Computed values

ZrHfTi2O8 (P-1) / hybrid DFT (HSE06) / calculated E_g 3.59 eV
ε-TiO, (10-10) facet, 11.4 Å film / DFT (LDA) / mean nearest-neighbor separation 1.988 Å / distance between the top and bottom atomic planes of the slab 9.586 Å / shortest nearest-neighbor distance 1.947 Å
PtSSe, neutral sulfur on the selenium site in a sheet, 36-atom cell, from the pure elements / DFT (PBE) (remark: doubtful: it includes the strain energy of another functional's geometry) / formation energy -0.07 eV
Na4SiO4 (P-1), neutral sodium monovacancy (site 1 of 4), 36-atom cell / PBE+D3(BJ) / net μ_spin per cell 1 Bohr magnetons / largest atomic spin magnetic moment 0.147 Bohr magnetons
Hf3ZrN4 (Imm2), lead-on-hafnium substitution (site 1 of 2), 16.7% Pb / DFT (LDA) / length of lattice vector a 3.169 Å / lattice parameter b 10.93 Å / c 5.480 Å / average distance from the impurity site to the 6 nearest atoms 2.456 Å / lattice volume change on a per-atom basis 5.468 %
GaAl3O6 (R-3), Cd substituting for Ga, 1 in 4 / PBE+D3 (remark: doubtful: it includes the strain energy of another functional's geometry) / ΔE_sub 4.31 eV
HfWNi4, (100) thin film, about 8 Å thick ({001} on the underlying tetragonal axes), with Co for the outermost Ni / DFT (LDA) / calculated E_g 0.00 eV
GaI3O9 (P63) / DFT (r2SCAN) (remark: doubtful) / formation energy per atom -0.68 eV/atom